Simulation summary

1. antiperovskite Co₃PdN: HSE06 net magnetic moment μ 1.20 μB/atom
2. Ag₂NiGeS₄ (I4̄): AM05 net magnetic moment μ 0.23 μB/atom
3. DyIrSi₃ (I4mm), uniaxially strained by +1% along [100]: PBEsol+U net magnetic moment μ 1.00 μB/atom
4. ZrIrPtNi (Pmmm): PBEsol net magnetic moment μ 0.03 μB/atom
5. L12 Mn3Pt (Pm-3m): LAK net magnetic moment μ 3.03 μB/atom
6. FeSn₂ (P4/mmm): PBEsol net magnetic moment μ 0.36 μB/atom
7. antiperovskite Mn3PtN (Pm-3m): r2SCAN+rVV10 (remark: not the ground state) net magnetic moment μ 2.20 μB/atom
8. Y₂TiNbGe₂ (P4̄m2): PBEsol net magnetic moment μ 0.00 μB/atom
9. Y₆AlCr₂N₃ (C2/m): HSEsol (remark: not the ground state) net magnetic moment μ 0.71 μB/atom
10. Fe2Ni2Al (R-3m): PBEsol net magnetic moment μ 1.11 μB/atom
11. Co3RhO8 (R-3m): r2SCAN+D3(BJ) (remark: doubtful) net magnetic moment μ 0.06 μB/atom
12. TiNbCo10 (C2/m): r2SCAN (remark: doubtful) net magnetic moment μ 1.13 μB/atom
13. TaFePtPd (I4̄m2), -2% (001) biaxial strain: HSEsol net magnetic moment μ 0.54 μB/atom
14. Mn₂FeSi (Pmmm): PBEsol+SOC (remark: doubtful) net magnetic moment μ 0.51 μB/atom
15. Mg₄MnSe₂Te₃ (Imm2): HSE06 (remark: not the ground state) net magnetic moment μ 0.50 μB/atom
16. ZrMn₂O₆ (P3̄1m), at a pressure of 5 GPa: LDA (remark: not the ground state) net magnetic moment μ 0.67 μB/atom
17. Co₇In (Fm3̄m), at the lattice parameters of Rh₇In: TM net magnetic moment μ 1.50 μB/atom
18. Fe₃PdC (Pm3̄m): HISS net magnetic moment μ 2.05 μB/atom
19. ordered MoS₀.₄Se₁.₂Te₀.₄ (P3m1), at the lattice parameters of Hf₅S₂Se₆Te₂: r2SCAN+rVV10 net magnetic moment μ 0.67 μB/atom
20. VSnS₃Se (P3m1), at the lattice parameters of VPtS₃Se: r2SCAN+D3(BJ) net magnetic moment μ 0.17 μB/atom
21. InMnSn (P4/nmm): PBEsol net magnetic moment μ 0.95 μB/atom
22. Ti₃Cu₄ (I4/mmm), uniaxially strained by +1% along [001], zero transverse strain: HISS net magnetic moment μ 0.09 μB/atom
23. HfMnAuRh (F4̄3m), at the lattice parameters of HfMnRuRh: HSE06 net magnetic moment μ 1.21 μB/atom
24. MnNi (P4/mmm), at the lattice parameters of MnCu: r2SCAN net magnetic moment μ 0.00 μB/atom
25. Fe3GeAl2 (P4/mmm): LDA net magnetic moment μ 0.13 μB/atom
26. Mn₃HgS₂Se₂ (R3m): WC (remark: not the ground state) net magnetic moment μ 1.87 μB/atom
27. MgMn₃STe₃ (Amm2): r2SCAN (remark: not the ground state) net magnetic moment μ 1.88 μB/atom
28. Sc₃Co₂Ga (P4/mmm), uniaxially strained by -3.6% along [001]: WC net magnetic moment μ 0.13 μB/atom
29. PdNi₂Ga (P4/mmm): PBEsol net magnetic moment μ 0.18 μB/atom
30. YFeB₂O₆ (R3̄): PBEsol+SOC (remark: not the ground state) net magnetic moment μ 0.50 μB/atom
31. TiAlO3 (R-3), +0.5% biaxial strain in the (0001) plane: r2SCAN+D3(BJ)-ATM net magnetic moment μ 0.20 μB/atom
32. MnHfO₃ (R3̄): HSE06 net magnetic moment μ 0.00 μB/atom